Simulation summary

PBEsol run on MgZn2O3 [P-3m1, No. 164] finished: bulk elastic modulus = 178 GPa
PET-MAD-S 1.6 (machine-learned potential) run on CdInAsS [R3m, No. 160] finished: bulk elastic modulus = 56 GPa
PET-OMAD-S (machine-learned potential) run on Ta3GeC [Cmcm] finished: bulk elastic modulus = 219 GPa
PBEsol run on ordered Ga0.5Al0.5N [R3m, No. 160] finished: bulk elastic modulus = 195 GPa
PET-OMAD-S (machine-learned potential) run on Ga5As4Sb [R3m] finished: bulk elastic modulus = 58 GPa
PBEsol run on VPtGa [P-62m] finished: bulk elastic modulus = 202 GPa
PBEsol run on Hf3Zn [Pm-3m] finished: bulk elastic modulus = 113 GPa
HSE06 run on HfIn3N4 [Pm-3m, No. 221] finished: bulk elastic modulus = 186 GPa
MACE-MPA-0 (machine-learned potential) run on Sr2AgAl [P4/mmm] finished: bulk elastic modulus = 27 GPa
PBEsol run on Pd2Ga3 [P-3m1, No. 164] finished: bulk elastic modulus = 122 GPa
HSE06 run on MoTiSiGe3 [C2, No. 5] finished: bulk elastic modulus = 155 GPa
PET-OMAD-S (machine-learned potential) run on iridarsenite (IrAs2) finished: bulk elastic modulus = 153 GPa
PBEsol run on CsCl-type PdIn finished: bulk elastic modulus = 138 GPa
PBEsol run on Hg3S2Se [P-4m2, No. 115] finished: bulk elastic modulus = 57 GPa
PBEsol run on VCuGa2 [P4/mmm, No. 123] finished: bulk elastic modulus = 152 GPa
BEEF-vdW run on Sr3InO [Pm-3m, No. 221] finished: bulk elastic modulus = 36 GPa